DFT results

At the DFT-r2SCAN level, Y5Pt4 (space group P41212) shows a total magnetic moment per atom of 0.00 μB/atom. At the DFT-r2SCAN level, CsGaAs (space group P-6m2, #187) shows a total magnetic moment per atom of 0.23 μB/atom. At the DFT-r2SCAN level, BiF3 (space group Fm-3m, #225) shows a total magnetic moment per atom of 0.00 μB/atom. According to DFT-r2SCAN, cubic Ba2CaWO6 has a total magnetic moment per atom of 0.00 μB/atom.